With ωB97M-V//ωB97X-D3(BJ), we obtain for dissociative electron attachment to gas-phase MnBr(CO)2 yielding Mn(CO)2⁻ + Br (remark: not checked against measurements; a ground state's spin is unsure; spin-contaminated) a thermochemical threshold energy at 0 K of 3.17 eV.
With B2GP-PLYP-D3(BJ)//ωB97X-D3(BJ), we obtain for e + MoF2Cl → F + MoFCl+ + 2e (dissociative ionization, gas phase) (remark: not checked against measurements) a thermochemical threshold energy at 0 K of 14.00 eV.
Calculations on the gas-phase ion-pair formation e⁻ + Hf(tBu)Cl3 → HfCl3⁻ + tBu⁺ + e⁻ with r2SCAN-D4//ωB97X-D3(BJ) (remark: not checked against measurements) yield a thermochemical threshold energy at 0 K of 8.41 eV.
With r2SCAN-D4//ωB97X-D3(BJ), we obtain for the gas-phase dissociative ionization e⁻ + MeNH2 → CH3⁺ + NH2 + 2 e⁻ (parent molecule: methylamine) a thermochemical threshold energy at 0 K of 13.38 eV.
Calculations on the gas-phase ion-pair formation e⁻ + IrMeCl3 → IrCl3⁻ + CH3⁺ + e⁻ with r2SCAN-D4//ωB97X-D3(BJ) (remark: not checked against measurements; a ground state's spin is unsure) yield a thermochemical threshold energy at 0 K of 9.24 eV.
Calculations on e + ZrCl2(NH2) → Cl + ZrCl(NH2)+ + 2e (dissociative ionization, gas phase) with PBE0-D3(BJ)//ωB97X-D3(BJ) (remark: not checked against measurements) yield a thermochemical threshold energy at 0 K of 11.91 eV.
With B2GP-PLYP-D3(BJ)//ωB97X-D3(BJ), we obtain for the gas-phase dissociative ionization e⁻ + Ru(iPrCp) → Ru + iPrCp⁺ (rearranged) + 2 e⁻ (remark: not checked against measurements; an atom's spin-orbit lowering may be too small) a thermochemical threshold energy at 0 K of 10.47 eV.
Calculations on the electron-induced loss of a singly charged chlorine cation from gas-phase Ga(GeH3)Cl2 leaving neutral Ga(GeH3)Cl and 2 free electrons with CCSD(T)//ωB97X-D3(BJ) (remark: not checked against measurements) yield a thermochemical threshold energy at 0 K of 17.17 eV.
Calculations on the gas-phase dissociative electron attachment e⁻ + Zr(CH2Ph)Cl3 → Zr(CH2Ph)Cl2 + Cl⁻ with r2SCAN-D4//ωB97X-D3(BJ) (remark: not checked against measurements) yield a thermochemical threshold energy at 0 K of 1.18 eV.
Calculations on dissociative electron attachment to gas-phase AuBr3 yielding AuBr2⁻ + Br with B2GP-PLYP-D3(BJ)//ωB97X-D3(BJ) (remark: not checked against measurements) yield a thermochemical threshold energy at 0 K of -3.32 eV.
With PBE0-D3(BJ)//ωB97X-D3(BJ), we obtain for the gas-phase dissociative ionization e⁻ + NbF5(OH2) → NbF4(OH2)⁺ + F + 2 e⁻ (remark: not checked against measurements) a thermochemical threshold energy at 0 K of 12.53 eV.
Calculations on the MoBr2(CO)2⁻ + CO⁺ ion-pair channel of gas-phase MoBr2(CO)3 under electron impact with B2GP-PLYP-D3(BJ)//ωB97X-D3(BJ) (remark: not checked against measurements; a ground state's spin is unsure) yield a thermochemical threshold energy at 0 K of 12.10 eV.
With r2SCAN-D4//ωB97X-D3(BJ), we obtain for e + GeH2(NH2)2 → H + GeH(NH2)2+ + 2e (dissociative ionization, gas phase) (remark: not checked against measurements) a thermochemical threshold energy at 0 K of 9.65 eV.
With PBE0-D3(BJ)//ωB97X-D3(BJ), we obtain for the gas-phase dissociative electron attachment e⁻ + SiMe2(SMe) → SiMe(SMe)⁻ + CH3 (remark: not checked against measurements) a thermochemical threshold energy at 0 K of 1.72 eV.
With ωB97M-V//ωB97X-D3(BJ), we obtain for e + Ti(SH)3 → SH + Ti(SH)2+ + 2e (dissociative ionization, gas phase) (remark: not checked against measurements) a thermochemical threshold energy at 0 K of 10.83 eV.
With B2GP-PLYP-D3(BJ)//ωB97X-D3(BJ), we obtain for the gas-phase dissociative electron attachment e⁻ + HfCl3(NCO) → HfCl3 + NCO⁻ (remark: not checked against measurements) a thermochemical threshold energy at 0 K of 2.03 eV.
With ωB97M-V//ωB97X-D3(BJ), we obtain for the gas-phase DEA reaction SiHClI + e⁻ → SiHCl + I⁻ (remark: not checked against measurements) a thermochemical threshold energy at 0 K of -1.22 eV.
Calculations on the gas-phase ion-pair formation e⁻ + ZnEt(OiPr) → Zn(OiPr)⁻ + C2H5⁺ + e⁻ with B2GP-PLYP-D3(BJ)//ωB97X-D3(BJ) (remark: not checked against measurements) yield a thermochemical threshold energy at 0 K of 9.32 eV.
Calculations on electron-impact ion-pair formation from gas-phase SF3 giving SF2⁺ and F⁻ with PBE0-D3(BJ)//ωB97X-D3(BJ) (remark: not checked against measurements) yield a thermochemical threshold energy at 0 K of 9.26 eV.
Calculations on the gas-phase dissociative ionization e⁻ + ScHEt2 → ScHEt + C2H5⁺ + 2 e⁻ with ωB97M-V//ωB97X-D3(BJ) (remark: not checked against measurements) yield a thermochemical threshold energy at 0 K of 10.86 eV.
With ωB97M-V//ωB97X-D3(BJ), we obtain for the gas-phase dissociative ionization e⁻ + TiF4(OH2) → TiF3(OH2) + F⁺ + 2 e⁻ (remark: not checked against measurements) a thermochemical threshold energy at 0 K of 22.74 eV.
Calculations on the gas-phase dissociative ionization e⁻ + MoF5(NHtBu) → MoF5⁺ + NHtBu + 2 e⁻ with B2GP-PLYP-D3(BJ)//ωB97X-D3(BJ) (remark: not checked against measurements) yield a thermochemical threshold energy at 0 K of 12.45 eV.
With PBE0-D3(BJ)//ωB97X-D3(BJ), we obtain for the gas-phase dissociative ionization e⁻ + InH(OtBu) → InH⁺ + OtBu + 2 e⁻ (remark: not checked against measurements) a thermochemical threshold energy at 0 K of 9.80 eV.
Calculations on the gas-phase dissociative electron attachment e⁻ + OEt → MeCHO + H⁻ (parent molecule: ethoxyl radical) with PBE0-D3(BJ)//ωB97X-D3(BJ) (remark: not checked against measurements; a structure keeps a stray imaginary mode) yield a thermochemical threshold energy at 0 K of 0.23 eV.